amorphous Ta2O5 surface of 4.7 OH/nm² carrying the O-MoOF3* product of the MoOF4 step O-H* + MoOF4 → O-MoOF3* + HF, reaction MoOF3* + H2 → MoHF3(OH)*, simulation cell cross-section 1.27 nm² / rev-vdW-DF2//r²SCAN+rVV10 (remark: not checked against measurements; one patch of a glass that a learned potential made; the precursor's own reaction is doubtful; the slab has a lower form) / activation barrier from the adsorbed state: 2.26 eV / transition-state energy relative to the separated reactants: 2.20 eV / reaction energy from the separated reactants to the adsorbed products: 1.14 eV
Si(100)-2×1 fully covered by H–Si–Si–NH2 dimers with the same orientation along the row, bis(cyclopentadienyl)ruthenium adsorbed, simulation cell cross-section 1.18 nm² / transition-state theory on r²SCAN+rVV10 (remark: not checked against measurements) / activation energy of non-dissociative desorption at 250 °C (Arrhenius): 0.57 eV / log10 of the pre-exponential for desorption of the adsorbed molecule without reaction, in s⁻¹, at 250 °C: 16.5 / base-10 logarithm of the rate constant for desorption of the intact molecule in s⁻¹ at 150 °C: 9.7 / base-10 logarithm of the rate constant for desorption of the intact molecule in s⁻¹ at 250 °C: 11.0 / base-10 logarithm of the rate constant for desorption of the intact molecule in s⁻¹ at 350 °C: 11.9 / base-10 logarithm of the rate constant for desorption of the intact molecule in s⁻¹ at 450 °C: 12.5